Computed values

Compound & Case & Functional & Remark & Result \\
\hline
Zn(C$_2$H$_5$)$_2$* on Ir(111) bearing 2.5 pre-adsorbed N,N′-dimethylacetamidinate (Me-amd) ligands per nm² & 1.61 nm² cell, Me-amd: N,N'-dimethylacetamidinate & RPBE//rev-vdW-DF2 & the same calculation in rev-vdW-DF2 missed its lab check on clean surfaces; an adsorbed state may be short-lived; it may split as it lands; the clean surface's cell may differ in width & change in adsorption energy from the clean surface (positive if weaker) 1.07 eV \\
LiF(100) & ligand transfer F* + SOCl2 → Cl* + SOFCl, which hands Cl to a top Li atom (originally bonded to 5 F), 1.18 nm² cell & HSE06-D3(BJ)//r²SCAN+rVV10 & not checked against measurements & adsorption energy before reaction (negative if bound) -0.57 eV; reaction energy (from the separated reactants to the separated products) 0.08 eV; reaction energy (from the separated reactants to the adsorbed products, before desorption) -0.43 eV; desorption energy of the gaseous product 0.50 eV \\
m-HfO$_2$(001) (bare, reconstructed) & recoil ejection of Hf from the surface, kick along the outward normal to the Hf atom, which has 5 Hf-O bonds to the surface and lies 0.92 Å below the highest atom, 1.06 nm² cell at 0 K, one trajectory after a recoil of 15.09 eV, the departing fragment being the kicked atoms with any ligands that hung on them, less any that have broken away & r²SCAN molecular dynamics & may be off, as the trajectory didn't conserve energy well & greatest force pulling the departing fragment back 5.57 eV/Å; rise of the departing fragment at the greatest force 2.37 Å \\
solid C3H9BF3P (SMILES C[P+](C)(C)[B-](F)(F)F) & molecular crystal, space group P21/m, 2 formula units per primitive cell & rev-vdW-DF2 & - & density 1.500 g/cm³; lattice constant along the unique axis 9.088 Å; lowest optical phonon wavenumber at Γ 45 cm-1 \\